{"compound": "FeCoPt", "space_group": "I4mm", "method": "PBEsol+DMFT", "largest long-lived d-shell local moment in the paramagnetic state [μ_B]": 2.215, "max. d-shell μ_inst [μ_B]": 2.596}
{"compound": "SnZnCrSe4", "space_group": "Imma", "system": "Sb substituting for Sn, 1 in 4", "method": "PBEsol+DMFT", "largest long-lived d-shell local moment in the paramagnetic state [μ_B]": 3.630, "max. d-shell μ_inst [μ_B]": 3.801}
{"compound": "iron thallium selenide (Fe2TlSe2)", "space_group": "#139", "method": "PBEsol+DMFT", "largest long-lived d-shell local moment in the paramagnetic state [μ_B]": 2.374, "max. d-shell μ_inst [μ_B]": 2.662}
{"compound": "intermetallic Fe5CoNi4", "space_group": "#123", "method": "PBEsol+DMFT", "largest long-lived d-shell local moment in the paramagnetic state [μ_B]": 2.240, "max. d-shell μ_inst [μ_B]": 2.591}
{"compound": "intermetallic CrFe4Rh", "space_group": "#216", "system": "neutral Rh-site vacancy (VRh), 24 atoms per supercell", "method": "PBEsol+DMFT", "largest long-lived d-shell local moment in the paramagnetic state [μ_B]": 3.941, "max. d-shell μ_inst [μ_B]": 4.111}
{"compound": "vanadium dioxide (VO2)", "space_group": "#2", "method": "PBEsol+DMFT", "largest long-lived d-shell local moment in the paramagnetic state [μ_B]": 1.894, "max. d-shell μ_inst [μ_B]": 2.149}
{"compound": "ilmenite-type sodium manganese trichloride(10-11)", "system": "film thickness 16.2 Å", "method": "PBEsol+DMFT", "largest long-lived d-shell local moment in the paramagnetic state [μ_B]": 4.881, "max. d-shell μ_inst [μ_B]": 4.892}
{"compound": "CoNi2", "space_group": "Immm", "system": "(001) surface, 3.7 Å film", "method": "PBEsol+DMFT", "largest long-lived d-shell local moment in the paramagnetic state [μ_B]": 1.282, "max. d-shell μ_inst [μ_B]": 1.737, "ratio of the quasiparticle effective mass to the band mass": 3.631}
{"compound": "cobalt aluminum silicide (Co2AlSi2)", "space_group": "#164", "system": "Mo at the Co position (MoCo), 5.56% Mo doping", "method": "PBEsol+DMFT", "largest long-lived d-shell local moment in the paramagnetic state [μ_B]": 0.177, "max. d-shell μ_inst [μ_B]": 1.675}
{"compound": "vanadium cobalt nickel silicide (V2CoNiSi2)", "space_group": "#166", "system": "neutral vanadium on the Ni site, 24 atoms per supercell", "method": "PBEsol+DMFT", "largest long-lived d-shell local moment in the paramagnetic state [μ_B]": 0.817, "max. d-shell μ_inst [μ_B]": 2.092}
{"compound": "triiron aluminide (Fe3Al)", "space_group": "#194", "method": "PBEsol+DMFT", "largest long-lived d-shell local moment in the paramagnetic state [μ_B]": 1.551, "max. d-shell μ_inst [μ_B]": 2.229, "ratio of the quasiparticle effective mass to the band mass": 3.876}
{"compound": "cadmium nickel fluoride (CdNiF4)", "system": "(010)-oriented film, t_film ≈ 10 Å, surface ∥ parent {110}_tet, Cl replacing the outermost F", "method": "PBEsol+DMFT", "largest long-lived d-shell local moment in the paramagnetic state [μ_B]": 1.936, "max. d-shell μ_inst [μ_B]": 1.953}